According to WC, Zr5Ru4Cu (P4/mmm, tetragonal) (remark: doubtful: it includes the strain energy of another functional's geometry) has a heat of formation of -0.6 eV/atom.
At the r2SCAN level, the (100) facet of Mg2SSe (Pmmn, orthorhombic) (9.4 Å film) shows an ionization energy of 5.1 eV.
At the PET-OMAD-S (machine-learned potential) level, In2Al6SnSb7 (Imm2, orthorhombic) (middle pair) (remark: doubtful: the cells may differ in a second way, such as a distortion that only some of them made, so their differences needn't come from the stated change) shows a pair interaction energy E_int (negative values indicate attraction) of -0.100 eV.
At the HSE06 level, the (11-20) surface of Ba2Au2SnAs (P-6m2) (9.2 Å film) shows a theoretical E_g of 0.0 eV.
According to r2SCAN, the (100) facet of trirutile ZnTa2O6 (9.5 Å film) has a CBM depth below vacuum of 4.3 eV.
At the LDA level, a neutral In monovacancy (site 1 of 2) in Au2In2BiSb (P-4m2, tetragonal) (24-atom cell, from the pure elements) shows an E_f of 1.4 eV.
According to PBEsol, a neutral Te monovacancy (site 1 of 6) in Be2HgZn3Te6 (Cm, monoclinic) (36-atom cell, from the pure elements) has an E_f of 3.2 eV.
According to M06-SX, AgGa2AsSeS (C2221, orthorhombic) has a theoretical E_g of 1.2 eV.